Calculated properties

compound & space group & system & method & avg. 1NN radial relaxation around the defect (+ outward, − inward) [Å] & largest host-atom relaxation distance [Å] \\
\hline
Al$_2$PAs & P$\bar{4}$m2 & V$_\text{Al}^{0}$, supercell of 32 atoms & PBE & -0.075 & 0.195 \\
AgAuO & Cmme & V$_\text{O}^{0}$, supercell of 24 atoms & PBEsol & -0.388 & 0.542 \\
MgZn$_4$O$_5$ & Imm2 & V$_\text{Zn}^{0}$ (site 2 of 2), supercell of 30 atoms & PBEsol & 0.195 & 0.210 \\
PtTe & R-3m & neutral Pt-on-Te antisite, 28-atom cell & rev-vdW-DF2 & -0.230 & 0.248 \\
Bi$_2$VAsO$_8$ & C2 & neutral vanadium antisite on the Bi site (site 2 of 2), supercell of 24 atoms & PBE & -0.047 & 0.188 \\
In$_3$Al$_3$PAs$_5$ & Pmm2 & As$_\text{In}^{0}$ (site 2 of 3), supercell of 24 atoms & PBE & -0.011 & 0.023 \\
SnGeSi$_{14}$ & P$\bar{4}$m2 & Sn$_\text{Si}^{0}$ (site 1 of 4), supercell of 32 atoms & r2SCAN & 0.169 & 0.171 \\
Mg2GeSiO6 & R3 & neutral Ge vacancy, 40-atom cell & PBEsol & 0.193 & 0.333 \\
FeNi6Sb & P4/mmm & neutral Ni vacancy (next to 4 Fe and 8 Ni), 32-atom cell & PBEsol & -0.034 & 0.046 \\
In7P2As5 & R3m & neutral As-on-P antisite (site 2 of 2), 42-atom cell & r2SCAN & 0.060 & 0.062 \\
In5GaN6 & P3m1 & neutral In vacancy (site 2 of 5), 36-atom cell & PBEsol & 0.195 & 0.262 \\
In$_4$PAs$_2$Sb & P3m1 & As$_\text{Sb}^{0}$, supercell of 32 atoms & r2SCAN & -0.120 & 0.163 \\
InGa2AlO6 & Cm & neutral Al-on-Ga antisite (6-fold site), 30-atom cell & PBEsol & -0.059 & 0.087 \\
VW$_2$N$_3$ & Amm2 & Vac$_\text{W}^{0}$ (site 1 of 2), supercell of 30 atoms & r2SCAN & 0.069 & 0.091 \\
ZrTiN$_2$ & P4/mmm & Zr$_\text{Ti}^{0}$, supercell of 32 atoms & PBEsol & 0.052 & 0.053 \\
Ga-I & - & V$_\text{Ga}^{0}$, supercell of 32 atoms & PBE & -0.245 & 0.831 \\
Ge$_3$Si & P$\bar{4}$m2 & Ge$_\text{Si}^{0}$, supercell of 32 atoms & PBE & 0.045 & 0.045 \\
Hf3GeO8 & P-43m & neutral O vacancy (4-fold site), 24-atom cell & PBE & -0.328 & 0.328 \\
Hf$_5$N$_5$O$_2$ & C2/m & V$_\text{N}^{0}$ (site 2 of 3), supercell of 36 atoms & PBE & 0.093 & 0.123 \\
LiGe$_2$N$_3$ & Cmc2$_1$ & V$_\text{N}^{0}$ (3-fold site), supercell of 36 atoms & r2SCAN & -0.104 & 0.235 \\
Sn2GeSi9 & P31m & neutral Si vacancy (next to 1 Ge, 1 Si and 2 Sn), 36-atom cell & r2SCAN & -0.245 & 0.395 \\